First-principles data

formula  space group  case  theory  remark  magnetic moment [μB per atom]  measured
Co  Fm-3m  spins ferromagnetic  TPSS  -  1.73  Co (fcc, Fm-3m): saturation moment per atom = 1.753 μB (0 K)
Pr2V2O7  Fd-3m  -  SCAN  -  0.55  -
Mn$_{3}$Fe$_{3}$Ni$_{4}$  P4/mmm, no. 123  -  PBEsol  doubtful  0.95  -
perovskite yttrium chromite  -  (001) biaxial strain, ε = -1.5%  PBEsol  not the ground state  0.60  -
MgMn$_{9}$Zn$_{2}$O$_{16}$  C2, no. 5  -  PBE+U  -  0.18  -
Fe$_{2}$HgCd  Fm$\bar{3}$m, no. 225  -  PBEsol  not the ground state  0.00  -
Ba$_{2}$TiFeO$_{6}$  P4/mmm, no. 123  keeping the Sr$_{2}$TiFeO$_{6}$ lattice  HSE06  -  0.40  -
MoReTe$_{4}$  P$\bar{6}$m2, no. 187  -  PBE  -  0.11  -
AgCu$_{2}$Co$_{2}$  R3m, no. 160  -  r2SCAN  -  0.74  -
MnGaSe$_{2}$I  P2/m, no. 10  -  HSE06  -  0.00  -
layered perovskite potassium tetrafluoronickelate(II)  -  +1.12% shear, axes [100] and [001]  PBEsol  -  0.00  -
Fe3NiB2  Fmm2  -  PBEsol  -  0.97  -
Fe$_{3}$Pd  P$\bar{6}$m2, no. 187  -  r2SCAN  -  2.18  -
Ni$_{3}$Fe  R$\bar{3}$m, no. 166  at 3 GPa  PBEsol  -  1.05  Ni3Fe (Cu3Au type, Pm-3m) at ambient pressure: saturation moment per atom = 1.2 μB (ordered, approximate)
IrCo2NiPt4  P4/mmm  -  PBEsol  -  0.53  -
MnPtPd$_{2}$Fe$_{4}$  Pmmm, no. 47  -  LDA (VWN)  -  1.95  -
Eu2SeTe  R-3m  -  PBEsol  -  3.49  -
double perovskite Ba$_{2}$LiOsO$_{6}$  -  -  HSE06  -  0.00  -
rutile FeF2  P42/mnm  on the lattice of MnF2  r2SCAN  -  0.00  FeF2 (amorphous): saturation moment per atom = 1.3 μB (film, approximate; saturated at high field, below 21 K, magnetization)
Sr$_{2}$ZrRuO$_{6}$  P4/mmm, no. 123  at 2 GPa  AM05  -  0.14  -
Co$_{3}$Cu  P$\bar{3}$m1, no. 164  (11$\bar{2}$0) biaxial strain, ε = +0.75%  PBEsol  -  1.16  -
Na2MnCl4  Pbam  spins alternating (010) planes  r2SCAN  -  0.00  -
Fe$_{2}$B (diiron boride)  I4/mcm, no. 140  -  PBE  -  1.03  saturation moment per atom = 1.27 μB (extrapolated to 0 K)
CuSeO4  Cmcm  -1.5% uniaxial strain along [100]  PBEsol  -  0.17  -